Computed values

At the r2SCANh level, TlMg16Ga7P8N32 (Cm) shows a magnetic moment of 0.0 μ_B/atom.

At the HSE06+D3 level, gamma-GaSe shows a magnetic moment of 0.0 μ_B/atom.

According to DFT-r2SCAN, Cu24Al5 (I-43m) has a magnetic moment of 0.0 μ_B/atom.

According to BEEF-vdW, ScHf5 (P-62m) has a magnetic moment of 0.0 μ_B/atom.

At the DFT-r2SCAN level, ordered Sr0.5Ca0.5RuO3 (Pmc21) shows a magnetic moment of 0.4 μ_B/atom.

According to r2SCAN+rVV10, Zr2Pd (Fd-3m) has a magnetic moment of 0.0 μ_B/atom.

According to r2SCAN+rVV10, Cu2HfTe3 (C2/m) has a magnetic moment of 0.0 μ_B/atom.

At the DFT-r2SCAN level, MgGa2SiN4 (Pmn21) shows a magnetic moment of 0.0 μ_B/atom.

At the HSE06+D3 level, AgGaSe2 (P-4m2) shows a magnetic moment of 0.0 μ_B/atom.

According to r2SCAN+U, Sr16ZnCr7Sb8O48 (I4/m) (remark: the magnetic order is undecided) has a magnetic moment of 0.2 μ_B/atom.

At the DFT-r2SCAN level, Hf5NiSb3 (P63/mcm) shows a magnetic moment of 0.0 μ_B/atom.

According to r2SCAN+rVV10, PuNi2Ga (P63/mmc) has a magnetic moment of 0.0 μ_B/atom.